Simulation summary

hexagonal InN, Pt substitutional on In (Pt_In) | DD-RSH-CAM | d_NN(Pt–N) at q = +3 1.94 angstrom | Δr(Pt) from the lattice site, q = +3 0.03 angstrom | d_NN(Pt–N) at q = +2 1.98 angstrom | Δr(Pt) from the lattice site, q = +2 0.04 angstrom | d_NN(Pt–N) at q = +1 2.04 angstrom | Δr(Pt) from the lattice site, q = +1 0.05 angstrom